Simulation summary

At the PBEsol+DMFT level, substitutional Ga on the Zn site (Ga$_\text{Zn}$) (site 2 of 2) in MnZn$_3$Te$_4$ (manganese zinc telluride) in P$\bar{4}$2m (1 in 12) shows a largest local d moment surviving at long times in the paramagnet of 4.771 μB and a largest instantaneous d-shell magnetic moment of 4.796 μB.
According to PBEsol+DMFT, TiPt$_3$Ag$_2$ intermetallic in P2/m has a largest local d moment surviving at long times in the paramagnet of 0.100 μB, a largest instantaneous d-shell magnetic moment of 1.550 μB and an effective mass enhancement of 1.061.
According to PBEsol+DMFT, Hf5TiN6 in P2/m has a largest local d moment surviving at long times in the paramagnet of 0.167 μB and a largest instantaneous d-shell magnetic moment of 1.458 μB.
At the PBEsol+DMFT level, substitutional Ni on the Co site (Ni$_\text{Co}$) in Y$_2$RuCo intermetallic in P4/mmm (1 in 8) (remark: doubtful: the result may owe much to the strain of another method's geometry) shows a largest local d moment surviving at long times in the paramagnet of 0.657 μB.
According to PBEsol+DMFT, the neutral Sb vacancy (V$_\text{Sb}$) in Mn$_2$Pd$_5$Sb (manganese palladium antimonide) in Pbam (32-atom cell) has a largest local d moment surviving at long times in the paramagnet of 4.166 μB and a largest instantaneous d-shell magnetic moment of 4.232 μB.
At the PBEsol+DMFT level, the (110) surface of Fe$_5$Ir$_4$ intermetallic in I4/mmm (11.0 Å film) shows a largest local d moment surviving at long times in the paramagnet of 2.574 μB and a largest instantaneous d-shell magnetic moment of 2.807 μB.
At the PBEsol+DMFT level, TaVRuAl intermetallic in F$\bar{4}$3m shows a largest local d moment surviving at long times in the paramagnet of 2.428 μB and a largest instantaneous d-shell magnetic moment of 2.808 μB.
According to PBEsol+DMFT, LiZnSc$_4$Ni$_2$ intermetallic in P4/mmm has a largest local d moment surviving at long times in the paramagnet of 0.065 μB, a largest instantaneous d-shell magnetic moment of 1.026 μB and an effective mass enhancement of 1.066.
At the PBEsol+DMFT level, Cr2WMoN4 in P-6m2 shows a largest local d moment surviving at long times in the paramagnet of 0.864 μB, a largest instantaneous d-shell magnetic moment of 2.062 μB and an effective mass enhancement of 1.858.
According to PBEsol+DMFT, HfTa$_2$Nb$_5$N$_8$ (hafnium tantalum niobium nitride) in P1 has a largest local d moment surviving at long times in the paramagnet of 0.057 μB and a largest instantaneous d-shell magnetic moment of 1.570 μB.
At the PBEsol+DMFT level, substitutional Bi on the Se site (Bi$_\text{Se}$) in Ta$_2$CrS$_5$Se in Cm (1 in 4) shows a largest local d moment surviving at long times in the paramagnet of 2.545 μB and a largest instantaneous d-shell magnetic moment of 2.964 μB.
At the PBEsol+DMFT level, CoPt$_2$Rh$_{12}$ intermetallic in I4/m shows a largest local d moment surviving at long times in the paramagnet of 1.198 μB, a largest instantaneous d-shell magnetic moment of 1.819 μB and an effective mass enhancement of 1.480.
According to PBEsol+DMFT, Ni3W in Pm-3m has a largest local d moment surviving at long times in the paramagnet of 0.140 μB, a largest instantaneous d-shell magnetic moment of 1.066 μB and an effective mass enhancement of 1.215.
According to PBEsol+DMFT, substitutional Si on the Ge site (Si$_\text{Ge}$) in MnFeGe (manganese iron germanide) in Pnma (25% Si) has a largest local d moment surviving at long times in the paramagnet of 2.911 μB and a largest instantaneous d-shell magnetic moment of 3.203 μB.
According to PBEsol+DMFT, the (100) surface of ZrNiSi (zirconium nickel silicide) in I4/mmm (11.1 Å film) has a largest local d moment surviving at long times in the paramagnet of 0.121 μB, a largest instantaneous d-shell magnetic moment of 1.035 μB and an effective mass enhancement of 1.164.
According to PBEsol+DMFT, TiVInC (titanium vanadium indium carbide) in P6$_3$mc has a largest local d moment surviving at long times in the paramagnet of 0.260 μB and a largest instantaneous d-shell magnetic moment of 1.834 μB.
According to PBEsol+DMFT, the (110) surface of Mn3P in I-4 (12.4 Å film) has a largest local d moment surviving at long times in the paramagnet of 1.906 μB and a largest instantaneous d-shell magnetic moment of 2.643 μB.
At the PBEsol+DMFT level, Ti2Mo2S7Te in P3m1 shows a largest local d moment surviving at long times in the paramagnet of 0.307 μB and a largest instantaneous d-shell magnetic moment of 1.738 μB.
At the PBEsol+DMFT level, substitutional W on the Ti site (W$_\text{Ti}$) (site 1 of 2) in Ti$_4$TaNb$_3$Ru$_8$ intermetallic in R$\bar{3}$m (25% W) shows a largest local d moment surviving at long times in the paramagnet of 0.084 μB and a largest instantaneous d-shell magnetic moment of 1.720 μB.
At the PBEsol+DMFT level, the neutral Sr vacancy (V$_\text{Sr}$) in BaSrFe$_2$O$_6$ (barium strontium iron oxide) in P4/mmm (40-atom cell) shows a largest local d moment surviving at long times in the paramagnet of 3.585 μB and a largest instantaneous d-shell magnetic moment of 3.772 μB.
According to PBEsol+DMFT, MgY$_3$Ir$_2$RhZn$_2$ in Amm2 has a largest local d moment surviving at long times in the paramagnet of 0.014 μB, a largest instantaneous d-shell magnetic moment of 1.020 μB and an effective mass enhancement of 1.007.
At the PBEsol+DMFT level, substitutional Cr on the Mn site (Cr$_\text{Mn}$) in MnFe$_4$B$_2$P in Fmmm (1 in 4) shows a largest local d moment surviving at long times in the paramagnet of 1.523 μB and a largest instantaneous d-shell magnetic moment of 2.358 μB.
At the PBEsol+DMFT level, substitutional H on the O site (H$_\text{O}$) (2-fold site) in MgV$_2$O$_6$ (magnesium vanadium oxide) in C2/m (1 in 36) shows a largest local d moment surviving at long times in the paramagnet of 0.988 μB and a largest instantaneous d-shell magnetic moment of 1.674 μB.
According to PBEsol+DMFT, Ti$_2$Ir$_2$CoCuAl$_2$ in P$\bar{4}$m2 has a largest local d moment surviving at long times in the paramagnet of 0.766 μB and a largest instantaneous d-shell magnetic moment of 1.559 μB.